Formula & Case & Method & Remark & Harmonic vibrational frequency (intensity-weighted average) [cm-1] & Band position with Morse anharmonic correction [cm-1] & ω$_{harm}$ (D in place of H) [cm-1] \\
\hline
SiO$_{2}$ (amorphous, surface OH: 4.1 nm⁻²) & band of the symmetric C-H stretch of CH3 bonded to Si (2 modes per cell) at the reacting site after the step O-H* + SiMe3(OEt) → O-SiMe2(OEt)* + CH4, computational cell 1.5 nm² in area & r2SCAN+rVV10 & such values missed their lab check in r2SCAN+rVV10; one small patch, and a learned potential made the glass; the product may have lower forms & 3029 & 2904 & 2177 \\